Simulation summary

| formula | symmetry | theory | result |
|---|---|---|---|
| AlPd6Sb | P4/mmm | r2SCAN | bandgap calculated with spin–orbit coupling (SOC) 0.00 eV |
| Sc7P3 | P63mc | r2SCAN | Bader partial charge averaged over Sc sites 0.99 e; Bader partial charge averaged over P sites -2.23 e |
| SiP4H8 | P21/c | r2SCAN+rVV10 | hole eff. mass (b direction) 1.8 mₑ; hole mass 2° off the a-axis 4.1 mₑ; effective mass of holes at 2° to the ab-plane normal 15 mₑ |
| Laves phase Ni3Ti2Si | - | r2SCAN | net magnetization 0.26 T; electron spin polarisation at εF 42 % |